{"formula": "CaAg/β-Ga2O3(001)", "xc": "r2SCAN meta-GGA", "areal energy density of the interface [J/m²]": -4.17}